non-crystalline SiO2 carrying 4.1 fluorine atoms per nm² of surface, C atom (bonded to H, C and N; one of 2 alike) of intact adsorbed imidazole, coverage 0.69 per nm²
functional: r2SCAN ΔSCF on r2SCAN+rVV10 geometries
remark: not checked against measurements; one small patch, and a learned potential made the glass; the surface is metastable, as it has a lower form
core-level C 1s binding-energy shift (relative to C bonded to H, C and N in gaseous imidazole, 1.37 and 1.37 Å from its heavy neighbours): 1.34 eV
initial-state part of the C 1s shift (relative to C bonded to H, C and N in gaseous imidazole, 1.37 and 1.37 Å from its heavy neighbours): 2.29 eV
final-state (screening) part of the C 1s shift (relative to C bonded to H, C and N in gaseous imidazole, 1.37 and 1.37 Å from its heavy neighbours): -0.95 eV

clean (0001) surface of ruthenium, C atom (in C2H3O; bonded to 3 H and C) of reacted MeCHO (split into C2H3O (on Ru) and H (on Ru)), coverage 0.99 per nm²
functional: RPBE ΔSCF on r2SCAN+rVV10 geometries
remark: not checked against measurements; other products may be lower
core-level C 1s binding-energy shift (relative to C bonded to 3 H and C in gaseous MeCHO, after adding the adsorbate-free surface's work function): -2.10 eV

amorphous Al2O3 with 7.2 OH per nm², C atom (bonded to 3 H and C; one of 3 alike) of intact adsorbed tBuCOOH, coverage 0.90 per nm²
functional: HSE06 ΔSCF on r2SCAN+rVV10 geometries
remark: not checked against measurements; one small patch, and a learned potential made the glass; the surface is metastable, as it has a lower form
core-level C 1s binding-energy shift (relative to C bonded to 3 H and C in gaseous tBuCOOH): -0.24 eV

non-crystalline HfO2 carrying 6.7 fluorine atoms per nm² of surface, C atom (bonded to H, N and C; one of 2 alike) of intact adsorbed pyridine, coverage 0.84 per nm²
functional: r2SCAN ΔSCF on r2SCAN+rVV10 geometries
remark: not checked against measurements; one small patch, and a learned potential made the glass; the surface is metastable, as it has a lower form
core-level C 1s binding-energy shift (relative to C bonded to H, N and C in gaseous pyridine): 0.27 eV
initial-state part of the C 1s shift (relative to C bonded to H, N and C in gaseous pyridine): 1.55 eV
final-state (screening) part of the C 1s shift (relative to C bonded to H, N and C in gaseous pyridine): -1.28 eV

Mo(110)-(2×1)-O (θ = 1/2, 3-fold hollow sites), C atom (bonded to N and 2 C; one of 2 alike) of intact adsorbed benzotriazole, coverage 0.89 per nm²
functional: PBEsol ΔSCF on r2SCAN+rVV10 geometries
remark: not checked against measurements
core-level C 1s binding-energy shift (relative to C bonded to N and 2 C in gaseous benzotriazole, 1.38, 1.40 and 1.41 Å from its heavy neighbours, after adding the adsorbate-free surface's work function): -0.41 eV

Cl-terminated Si(100)-(2×1) (one Cl per dimer atom), C atom (in C4H12N2Sn; bonded to 3 H and N; one of 4 alike) of reacted Sn(NMe2)4 (split into C4H12Cl2N2Sn (with Cl2 from the slab, with no bond to the surface) and 2 × C2H6N (on Si)), coverage 0.85 per nm²
functional: r2SCAN ΔSCF on r2SCAN+rVV10 geometries
remark: not checked against measurements; other products may be lower
C 1s XPS peak shift in binding energy, referenced to the C site bonded to 3 H and N in the gas-phase TDMASn precursor: -0.04 eV
initial-state component of the C 1s chemical shift with respect to C with one N and 3 H neighbours in tetrakis(dimethylamido)tin(IV) vapour: 1.01 eV
final-state (screening) part of the C 1s shift (relative to C bonded to 3 H and N in gaseous Sn(NMe2)4): -1.05 eV

clean (111) surface of iridium, C atom (in C6H18N3Si; bonded to 3 H and N; C-N 1.48 Å; one of 5 alike) of reacted SiH(NMe2)3 (split into C6H18N3Si (on Ir) and H (on Ir)), coverage 0.98 per nm²
functional: PBEsol ΔSCF on r2SCAN+rVV10 geometries
remark: not checked against measurements; other products may be lower
C 1s binding energy shift with respect to C bound to 3 H and one N in gaseous tris(dimethylamino)silane after addition of the adsorbate-free substrate's work function: -0.15 eV